Computed values

GGA-PBEsol predicts that Pb2Ag2BrCl5 (Cm) has a V/N of 32 Å3/atom.

PET-OMAD-S (machine-learned potential) gives Cu3Ru3W2 (Amm2) a V/N of 13 Å3/atom.

r2SCAN+SOC gives AlCuPtAg (Pmmm) a V/N of 14 Å3/atom.

GGA-PBEsol predicts that Ni2PdTaGe2 (P4mm) has a V/N of 14 Å3/atom.

HISS+SOC gives Ti2In (Cmcm) a V/N of 18 Å3/atom.

r²SCAN gives aluminium vanadate (Fd-3m) a V/N of 11 Å3/atom.

r²SCAN gives AlLuY2O (P4/mmm) a V/N of 20 Å3/atom.

vdW-DF-C09 gives CaSrSb (I4/mmm) (under 4 GPa) a V/N of 30 Å3/atom.

PET-OMAD-S (machine-learned potential) predicts that Si3CSn2 (Imm2) (-0.75% (100) biaxial strain) has a V/N of 20 Å3/atom.

r2SCAN+D3(BJ)-ATM predicts that Ag2V2C (R-3m) has a V/N of 13 Å3/atom.

r²SCAN predicts that ScB3As4 (P-4m2) has a V/N of 16 Å3/atom.

HSE gives CuNiY2 (Amm2) a V/N of 21 Å3/atom.